Computed values

With optB88-vdW//rev-vdW-DF2, we obtain for atomic Ir adsorbed on Al/Ir-terminated IrAl(110) precovered with 15.6 Al per nm² (lateral cell area: 1.02 nm²) (remark: the same calculation in rev-vdW-DF2 missed its lab check on clean surfaces) a formation energy with solid elemental Ir as reference of -0.10 eV and an adsorption energy penalty vs. the clean surface (positive = weaker binding) of -1.65 eV.

Calculations on the NH₃ + Br → NH₂ + HBr reaction with all species adsorbed on W(110) with r2SCAN+rVV10//rev-vdW-DF2 (remark: the same calculation in rev-vdW-DF2 missed its lab check; a lower path, on which other bonds change too, may exist) yield a transition-state energy relative to the separately adsorbed reactants of 2.01 eV.

Calculations on the reaction Ru(C2H5)Cp(CO)2* + O* → Ru(C2H5)(CO)2* + cyclo[CH(O)CHCHCHCH]* on Ru(0001) precovered with 7.5 O per nm² (lateral cell area: 1.59 nm²) with rev-vdW-DF2 (remark: the barrier may be far too high, as the path may not begin at the reactant's lowest pose; the barrier may be too low, as DFT didn't follow the whole path; DFT didn't follow the whole path) yield a dTS(Ru-C), breaking bond of 2.67 angstrom, a C–O distance in the transition state, forming bond of 1.43 angstrom, a magnitude of the TS imaginary frequency with the slab atoms held fixed of 74 1/cm, a Q_ads^TS (Bader, net) of -0.83 e and a ZPE correction to the forward barrier of -0.09 eV.

With DD-PBE0 on HSE06 geometries, we obtain for an iron dopant on a gallium site in beta-Ga₂O₃ (C2/m) (charge -1, spin 2, on the Ga site with 6 O at a mean 2.00 Å, about Cs symmetry, nucleus: Fe with 6 O at 2.01 to 2.22 Å, part of the defect and with the most spin) (remark: transition-metal guests' couplings missed their lab check; the orbital term is left out, and may be large) an A_iso(⁵⁷Fe) of -21.9 MHz and an axial component T of the ⁵⁷Fe hyperfine tensor (A∥ = a_iso + 2T) of 5.71 MHz.

With LC-ωPBE-D3(BJ)/SMD//B3LYP-D4, we obtain for the aqueous oxidation of the Si-H bond of Si(OSiH3)2(SiH3)-H (a cluster model of silicon's native oxide) by H2O2 with F⁻ (+3 explicit H2O, [preassociated etchant] = 1 M, stepwise oxidation) (remark: this method missed its lab check) an activation free energy at 25 °C (largest rise from the reactants or any earlier minimum) of 108.5 kJ/mol and a log₁₀(k_TST/s⁻¹) per bond (25 °C, [preassociated etchant] = 1 M) of -6.2.

With HSE06 on r2SCAN geometries, we obtain for an O atom (bonded to 2 In and 2 Zn; 2.72 Å from the defect) at an O vacancy with one H 3.9 Å away (charge -1; as H on metal; the missing O was bonded to 1 In and 3 Zn; the metals nearest to the vacant site are In at 1.7 Å, Zn at 1.8 Å, In at 2.4 Å, In at 2.5 Å and Zn at 3.2 Å) in amorphous In-Zn oxide (In:Zn = 1:2) (remark: such values missed their lab check; a learned potential made the glass; it may ionize in a larger cell; metals trap two of the electrons, and in HSE06 such forms are almost never as stable as charge +1; includes a lasting rearrangement of the glass) a nuclear quadrupole coupling constant C_Q of ¹⁷O of 2.57 MHz.

Calculations on an O vacancy near the interface of orthorhombic HfO₂(100) on amorphous SiO₂ (0.3 Å into the orthorhombic HfO2 from interface 1, at a site bonded to 2 Hf + 1 Si, Fermi level at the VBM of orthorhombic HfO2, against O2 molecules) with HISS (remark: one site in one model; not checked against measurements) yield a ΔHf (q = +2) of -3.01 eV, a ΔHf (q = 0) of 5.90 eV, a ΔHf (q = -1) of 11.64 eV and a ΔHf (q = -2) of 17.51 eV.

Calculations on the CH₂C(O)CHC(CH₂)O + O → CH₂C(O)CHC(CH)O + OH reaction with all species adsorbed on Rh(100) with harmonic transition-state theory on rev-vdW-DF2 (remark: this method missed its lab check on barriers) yield a log10 of the forward reaction rate per site in s⁻¹ at unit coverages and 200 °C of 0.6, a log10 of the forward reaction rate per site in s⁻¹ at unit coverages and 300 °C of 2.7, a log10 of the forward reaction rate per site in s⁻¹ at unit coverages and 400 °C of 4.2 and a base-10 logarithm of the per-site reverse rate constant in s⁻¹ at 300 °C and unit coverages of 4.5.

With DFT-HSE06, we obtain for Li on Be's site in wurtzite BeO (P63mc) (net spin 1 μB at charge 0 and 0 μB at charge -1) an E(0/-) - E_VBM of 0.88 eV and an E_CBM - E(0/-) of 8.68 eV.

With optB88-vdW//rev-vdW-DF2, we obtain for the decomposition of surface-bound SiH₃N(CH₃)₂ to surface-bound SiH₂N(CH₃)₂ and H on Si-terminated PtSi(011) (b < a < c) bearing an Pt precoverage of 17.7 per nm² (lateral cell area: 1.58 nm²) (remark: the same calculation in rev-vdW-DF2 missed its lab check on clean surfaces' barriers; an adsorbed state may be short-lived; it may split as it lands; the saddle has no imaginary mode on a rigid slab) a barrier height from the adsorbed reactant to the transition state of 0.03 eV.

With DFT-HSE06, we obtain for a gallium vacancy adjacent to a zinc dopant on a gallium site in GaN (charge -1, spin 3/2, about C1 symmetry, nucleus: Ga with 4 N at 1.93 to 1.95 Å, 5.16 Å from the atom with the most spin) a site spin magnetisation (Voronoi-cell integration) of -0.003 electrons, a PAW-sphere s spin population of the atom of -0.006 electrons, a PAW-sphere p spin population of the atom of -0.011 electrons and a d-orbital spin population in the atom's PAW sphere of 0.010 electrons.

Calculations on a metal with a share of the trapped electrons at an O vacancy holding one H (charge -1; with two electrons trapped on metals) in amorphous oxide of In and Ga in the atomic ratio 1:5 with HSE06 ΔSCF on r2SCAN geometries (remark: not checked against measurements; a learned potential made the glass; some sites may ionize in a larger cell; some sites include a lasting rearrangement of the glass; most sites are probably less stable than at charge +1) yield a 1-sigma scatter of the In 3d core-electron binding energy shift (ΔCEBE) across 13 sites where the atom concerned is indium of 0.32 eV.